Simulation summary

Task: estimate the SevenNet-l3i5 (machine-learned potential) result for a (11-20) slab of hexagonal BaPtTe in P6_3/mmc (4.6 Å film).
Answer: surface energy 0.3 J/m2